Calculated properties

We ran PBEsol+D3(BJ) on ordered Si0.25Ge0.75O2 (P3m1) (remark: doubtful: it includes the strain energy of another functional's geometry) and found that its energy of mixing from SiO2 and GeO2 in the P63/mmc structure is 13.66 meV/atom.

We ran r2SCAN+rVV10 on a 2D sheet of BiNbS2Se2 (Pm) (1-layer slab) (remark: doubtful) and found that its electron affinity is 5.3 eV.